{"formula": "MoSi₂", "sg": "I4/mmm, No. 139", "case": "cleavage fracture along a (001) sheet of H_i defects, C11b structure, 2.44 H per nm² or 1 per 4 primitive cells of the plane, charge-neutral cell, cleaved between atomic planes 1.33 Å apart, Si-terminated on both sides, H at the relaxed surface after cleavage", "xc": "r²SCAN", "partial charge on hydrogen from Bader analysis [e]": -0.63, "minimum H-Si distance [Å]": 1.49, "vertical position of H with respect to the outermost host atom (positive outward) [Å]": 1.49}